formula	symmetry	system	functional	result
Sr2Rh2Ga3	C2/m	-	DFT (r2SCAN)	Sr 4d partial density of states at the Fermi level per eV per Sr atom 0.28; Rh 4d partial density of states at the Fermi level per eV per Rh atom 0.35; Ga 4s partial density of states at the Fermi level per eV per Ga atom 0.038; Ga 4p partial density of states at the Fermi level per eV per Ga atom 0.36
NaRhBr4 (sodium rhodium bromide)	C2/m, monoclinic	-	r2SCAN+rVV10	electron effective mass parallel to the layers 1.1 m_e; m*_DOS (electrons) 4.2 m_e; CB effective density of states at 300 K 2.1e+20 cm⁻³; CB1–CB2 separation 0.47 eV; hole effective mass 1.4 m_e; effective mass of holes within the layers 1.1 m_e
TaNiP8 (tantalum nickel phosphide)	P-31c, trigonal	-	DFT (r2SCAN)	magnitude of the Ni quadrupole coupling constant 0.826 MHz; highest-frequency Ni NQR line 0.413 MHz
intermetallic Mg2Ir2Zn	P4/mbm, tetragonal	-	DFT (r2SCAN)	volume per atom 17 Å³/atom
intermetallic Hf2Ta3Ru	P63/mmc, hexagonal	-	DFT (r2SCAN)	electric field gradient Vzz at Hf -11.8 ×10²¹ V/m²; Hf-site field-gradient asymmetry parameter 0.00; magnitude of the Hf quadrupole coupling constant 960 MHz; highest-frequency Hf NQR line 206 MHz; electric field gradient Vzz at Ta -7.92 ×10²¹ V/m²; Ta-site field-gradient asymmetry parameter 0.53
ordered Ta1.5Nb1.5Pd	C2/m, monoclinic	-	DFT (r2SCAN)	volume per atom 17 Å³/atom
Ba2Au3ZnSb4 (barium gold zinc antimonide)	P-4m2, tetragonal	121Sb Mössbauer resonance	r2SCAN+rVV10	site-averaged isomer shift δIS (rel. to InSb) -0.51 mm/s
Ba2Pt4Zn3In	P-4m2	-	DFT (r2SCAN)	mean Bader effective charge QB of Ba 1.31 e; mean Bader effective charge QB of Pt -1.07 e; mean Bader effective charge QB of Zn 0.36 e; mean Bader effective charge QB of In 0.57 e
Nb9O21(PO4)	C2, monoclinic	-	DFT (r2SCAN)	energy above hull (E_hull) 0.0 meV/atom; crystal binding energy relative to isolated atoms 6.64 eV/atom; volumetric mass density 4.48 g cm⁻³
intermetallic Hf2TiZn6	P6/mmm, hexagonal	-	DFT (r2SCAN)	magnitude of the Ti spin magnetic moment with spin-orbit coupling 0.59 μB
GaTaO4	Pnc2	-	r2SCAN shifted to the HSE06 gap	direct absorption edge (α = 1 μm⁻¹) 5.31 eV; calculated optical absorption onset relative to Eg 0.19 eV; direct absorption edge (α = 10 μm⁻¹) 5.57 eV; direct absorption coefficient at 589 nm 0.00 per μm; maximum theoretical PV efficiency for a 0.5-micrometer-thick absorber (direct absorption only) 0.0 %
intermetallic Zr2Ni2Sn	P42/mnm, tetragonal	-	DFT (r2SCAN)	E_f -0.6 eV/atom